DFT results

Calculations on the tetragonal rutile stannic oxide (001) surface (8.0 Å film) with revPBE yield a VBM depth below vacuum of 6.02 eV. In the lab, SnO2 (P42/mnm) shows an ionisation energy of 8.6 eV.
With PBE+D3(BJ), we obtain for a 2D sheet of bismuth telluride iodide (P6_3mc) (2 layers) (remark: doubtful) a VBM depth below vacuum of 5.04 eV.
Calculations on the zincblende SiGe (110) surface (6.0 Å film, hydrogen-capped) with HSE06 yield a VBM depth below vacuum of 5.18 eV.
With PBE, we obtain for the ZnMgO2 (11-20) surface (R3m) (8.1 Å film) a VBM depth below vacuum of 5.46 eV.
Calculations on the IrSnO4 (110) surface (I4_1md) (9.3 Å film) with PBEsol yield a VBM depth below vacuum of 6.23 eV.
Calculations on a 2D sheet of ScSb3Se2Te4 (Pm) (1 layer) with r2SCAN+rVV10 (remark: doubtful) yield a VBM depth below vacuum of 5.44 eV.
With PBE+D3(BJ), we obtain for a sheet of 4H-SnS2 (P63mc) (3 layers) a VBM depth below vacuum of 6.65 eV. In experiments on SnS2 (P-3m1), the ionisation energy is 6.44 eV (single crystal, 300 K, slight surface contamination, possible band bending, XPS).
Calculations on the low-cristobalite gallium orthophosphate (110) surface (9.9 Å film) with PBE+D3 yield a VBM depth below vacuum of 8.10 eV.
Calculations on the LiNbO3-type lithium metatantalate (11-20) surface (5.1 Å film) with PBE yield a VBM depth below vacuum of 6.30 eV.
Calculations on a 2D sheet of TiHf4S10 (C2/m) (1 layer) with LDA yield a VBM depth below vacuum of 6.39 eV.
With PW91, we obtain for the Ga2AlInS6 (010) surface (Cm) (5.5 Å film) a VBM depth below vacuum of 5.78 eV.
With HSE06@PBE, we obtain for a sheet of WSSe (R3m) (2 layers) (remark: doubtful) a VBM depth below vacuum of 5.81 eV.
Calculations on the (110) face of galena (lead sulphide) (Fm-3m) (8.3 Å film) with PBEsol yield a VBM depth below vacuum of 4.63 eV. In the lab, PbS (Fm-3m) shows an ionisation energy of 5 eV (photoemission threshold).
With PBEsol, we obtain for the (100) surface of orthorhombic ZnGeN2 (Pna21) (5.4 Å film) a VBM depth below vacuum of 5.73 eV.
Calculations on the clinoenstatite-type magnesium metagermanate (001) surface (5.1 Å film) with PBE0@PBE yield a VBM depth below vacuum of 8.13 eV.
With LDA, we obtain for a 2D sheet of PtZrSe4 (P2/m) (4 layers) (remark: doubtful: the cells may differ in a second way, such as a distortion that only some of them made, so their differences needn't come from the stated change) a VBM depth below vacuum of 5.34 eV.
Calculations on the In2Ba4S5Te2 (100) surface (P4/mbm) (8.5 Å film) with PBE yield a VBM depth below vacuum of 4.90 eV.
Calculations on a sheet of GeSb2Te4 (R3m) (1 layer) with LDA (remark: doubtful) yield a VBM depth below vacuum of 5.43 eV.
Calculations on a (110) slab of calcium monotelluride (about 9 Å thick, with Zn for the outermost Ca) with vdW-DF-cx yield a VBM depth below vacuum of 5.41 eV.
With HSE06@PBE, we obtain for the aluminium tantalate (010) surface (Pbcn) (16.9 Å film) a VBM depth below vacuum of 8.36 eV.
Calculations on the Al2PSb (11-20) surface (R3m) (10.3 Å film) with PBEsol yield a VBM depth below vacuum of 4.98 eV.
With PBE, we obtain for the sodium lutetium sulfide (11-20) surface (R-3m) (7.7 Å film) a VBM depth below vacuum of 4.80 eV.
Calculations on the (100) surface of Sr2ZrSnO6 (P4/mbm) (11.6 Å film) with PBE yield a VBM depth below vacuum of 5.94 eV.
Calculations on the VTaO5 (010) surface (P2_1/m) (9.3 Å film) with HSE06 yield a VBM depth below vacuum of 7.38 eV.
With LDA, we obtain for the Pb2TeS (110) surface (P4/mmm) (9.4 Å film) a VBM depth below vacuum of 4.48 eV.
Calculations on the SnPb4Se3Te2 (11-20) surface (R3m) (6.7 Å film) with PBE yield a VBM depth below vacuum of 4.57 eV.
With r²SCAN, we obtain for the (11-20) surface of GaAl3N3P (P3m1) (8.3 Å film) a VBM depth below vacuum of 4.72 eV.
With HSE06@PBE, we obtain for the sodium lanthanum oxide (11-20) surface (R-3m) (7.2 Å film) a VBM depth below vacuum of 4.84 eV.
Calculations on the Bi2Te3-type diindium tritelluride (11-20) surface (4.3 Å film) with PBEsol yield a VBM depth below vacuum of 5.33 eV.
Calculations on the Ge4Si (100) surface (C2/m) (5.8 Å film, hydrogen-capped) with PBE yield a VBM depth below vacuum of 5.01 eV.
With r2SCAN+rVV10, we obtain for the BiAl3AsSb (11-20) surface (P3m1) (8.6 Å film) a VBM depth below vacuum of 4.99 eV.
With PBEsol, we obtain for a 2D sheet of InBi2SbS2Te4 (remark: doubtful) a VBM depth below vacuum of 5.17 eV.